DFT results

[optB88-vdW] SnHfS2Se2 [P3m1, no. 156], at a pressure of 4 GPa: V/N = 23 Å³/atom
[PBE] PbTaSe2 [P-6m2, no. 187]: electronic DOS in a window of about ±0.2 eV centered on the Fermi energy = 0.422 states/eV per atom, average band velocity magnitude at EF = 5.152 10⁵ m/s
[PBEsol] Hg8SeS4Te3 [Cmm2, no. 35]: crystallographic density Dx = 8.953 g/cm³, average distance from each atom to its closest neighbor = 2.716 angstrom, a-axis length = 6.688 angstrom, b-axis lattice constant = 10.53 angstrom, cell length c = 11.56 angstrom, mean first-shell distance at the Hg site = 3.351 angstrom
[PBEsol] CdPbSeTe [R3m, no. 160], [0001] axis strained uniaxially by -1.6%: V/N = 27 Å³/atom
[PBE] Cu3Ni2 [C2/m, no. 12] (remark: doubtful): electronic DOS in a window of about ±0.2 eV centered on the Fermi energy = 0.758 states/eV per atom
[r2SCAN] SnSi2 [Imm2, no. 44]: V/N = 25 Å³/atom
[r2SCAN] δ-SnAu [P63/mmc, no. 194], [11-20] axis strained uniaxially by -1%: theoretical energy band gap = 0.0 eV [observed: unstrained SnAu (B8_1, P63/mmc): band gap = 0 eV (a metal, no gap)]
[r2SCAN+rVV10] Ta2W2S3Se5 [P3m1, no. 156] (remark: doubtful: it includes the strain energy of another functional's geometry): E_form = -0.9 eV/atom
[PBE] PdIrMn2 [P4/mmm, no. 123], with the lattice vectors of Mn2CoPd: average distance from each atom to its closest neighbor = 2.591 angstrom, Ir-site bond length averaged over the 8 nearest neighbours = 2.584 angstrom
[PBEsol] In3Li [Pm-3m, no. 221]: lowest optical phonon frequency at Γ (imaginary shown as negative) = 69.73 cm^-1
[WC] YB2 [P6/mmm], on the lattice of ScB2: electronic DOS in a window of about ±0.2 eV centered on the Fermi energy = 0.407 states/eV per atom, average band velocity magnitude at EF = 5.347 10⁵ m/s
[LDA] Cd2STe [P3m1, no. 156], +3% isotropic strain within the (0001) plane: strain-induced change in total energy = 13.07 meV/atom, average of the two in-plane principal stresses (tension taken as positive) = 2.346 GPa